Ba2SrCu3As3 (R32), R32-type order, 58% pairs of dissimilar atoms by TM (remark: doubtful: it includes the strain energy of another functional's geometry) -> energy relative to the R32 ordering with 67% unlike pairs -1.429 meV atom⁻¹